C10H16Li4N2O10 (P-1) | r2SCAN+rVV10 | second-order elastic constant C44: 18.9 GPa | second-order elastic constant C55: 11.1 GPa | second-order elastic constant C66: 14.3 GPa | second-order elastic constant C14: -1.9 GPa | second-order elastic constant C15: 1.8 GPa | second-order elastic constant C16: -7.8 GPa
orthorhombic Hg3Se2S (Cmc21, #36) | r2SCAN+rVV10 | second-order elastic constant C44: 10.5 GPa | second-order elastic constant C55: 10.5 GPa | second-order elastic constant C66: 11.2 GPa